Calculated properties

Ti-V-Al compound TiVAl in C2/m, No. 12 by r²SCAN → occupation n_3d per Ti atom 2.9, occupied Ti 3d band centre relative to E_F -1.56 eV, occupation n_3d per V atom 3.9, occupied V 3d band centre relative to E_F -1.63 eV, occupation n_3p per Al atom 2.6, occupied Al 3p band centre relative to E_F -2.82 eV
iron niobium fluoride FeNbF6 in P-1, No. 2 by r2SCAN+U → T_Curie 52 K, magnetic transition temperature (MFA) 80 K, θ_CW -41 K, magnon bandwidth W 43 meV, stiffness constant D in the magnon dispersion E = Dq² 56 meV Å², A_exch 0.58 pJ/m
cerium copper manganese oxide CeCu3Mn4O12 in Im-3, No. 204 by r2SCAN+U → Ce-5d N(E_F) per eV per Ce atom 0.014, Ce-4f N(E_F) per eV per Ce atom 0.20, Cu-3d N(E_F) per eV per Cu atom 0.13, Mn-3d N(E_F) per eV per Mn atom 0.47, O-2p N(E_F) per eV per O atom 0.11
La2Se2S in Cmc2_1, No. 36 by r2SCAN+rVV10 → splitting of the top two valence bands 0.36 eV